Calculated properties

* Si(001)(2×1)-H, band of the Si-H stretch of SiH2 bonded to two Si (4 modes per cell) at the reacting site before the step H* + H* → H2(g) (with one atom from each of two neighbouring top atoms that aren't dimerised (SiH-H and SiH-H); each site atom also has an outer H), 2.4 nm² cell: PBEsol (remark: not checked against measurements) infrared intensity (per cell, field normal to the surface) 21 km/mol
* interstitial H in the near-interface region of the SiO$_{2}$/GaN(1$\bar{1}$00) system, 5.7 Å into the GaN from interface 1, bonded to 1 Ga + 1 N at charge +1, bonded to 3 Ga at charge -1, Fermi level at the VBM of GaN, against H2 molecules: HISS (remark: one site in one model; not checked against measurements) formation energy (charge +1) -1.01 eV, formation energy (charge -1) 5.42 eV
* ZrNiAl [P$\bar{6}$2m, No. 189], r2SCAN structure: LAK product ρλ of resistivity and mean free path (constant mean free path, along a) 125 ×10⁻¹⁶ Ω m², product ρλ of resistivity and mean free path (constant mean free path, along c) 9.09 ×10⁻¹⁶ Ω m², product ρλ of resistivity and mean free path (constant mean free path, from the conductivity's mean over directions) 23.8 ×10⁻¹⁶ Ω m²
* amorphous In-Ga-Zn-O (In:Ga:Zn = 3:1:2), In atom (bonded to 6 O; 2.57 Å from the defect) at interstitial H (charge +1; as a hydroxyl; nearest metals Zn at 2.3 Å, Zn at 2.3 Å, Zn at 2.5 Å, In at 2.6 Å and In at 2.7 Å): LAK on r2SCAN geometries (remark: such values missed their lab check, which had only other elements; a learned potential made the glass) quadrupole coupling C_Q of ¹¹⁵In -157 MHz
* H at an interstitial site in amorphous In-Ga-Zn oxide (In:Ga:Zn = 2:3:1 at. ratio), charge -1, as a hydroxyl whose O is bonded to In at 2.07 Å, In at 2.19 Å, with the next O 1.55 Å from H: r²SCAN (remark: a learned potential made the glass; this method's wavenumbers just missed their lab check) harmonic O-H stretch wavenumber 2905 cm-1, O-H bond length 1.005 Å, Bader charge of H 0.63 e
* amorphous InGaZnO4 of low density (4.75 g/cm³), O atom (bonded to 2 Ga; to 2 Ga and 1 Zn without the defect; 2.36 Å from the defect) at an O vacancy holding one H (charge +1; as H on metal; the missing O was bonded to 1 In, 2 Ga and 1 Zn; nearest metals Ga at 1.9 Å, Ga at 2.2 Å, In at 2.3 Å, Zn at 2.5 Å and Ga at 3.0 Å): r²SCAN (remark: not checked against measurements; a learned potential made the glass; without the cell's charged background, about 0.2 eV higher per unit of positive charge; with the core hole its sign may differ) initial-state O 1s binding-energy shift (relative to its element's mean in the defect-free film) -0.98 eV, initial-state O 1s binding-energy shift (relative to the same atom without the defect) -0.30 eV
* Ti$_{2}$AlN [P6$_{3}$/mmc, No. 194], r2SCAN structure: PBEsol ballistic conductance per area (across the (0001) plane) 0.473 ×10¹⁵ S/m², ballistic conductance per area (across the (10-10) plane) 0.497 ×10¹⁵ S/m², ballistic conductance per area (across the (11-20) plane) 0.498 ×10¹⁵ S/m², ballistic conductance per area (across the (10-11) plane) 0.510 ×10¹⁵ S/m²
* Ga-substituted wurtzite Al$_{0.83}$Sc$_{0.17}$N (50% cation-site substitution), stress-free, one quasi-random Ga24Al16Sc8N48 cell, single domain: r2SCAN+rVV10 clamped-ion piezoelectric constant e33 -0.75 C/m², internal-strain part of the piezoelectric constant e33 2.17 C/m², clamped-ion elastic constant C33 415 GPa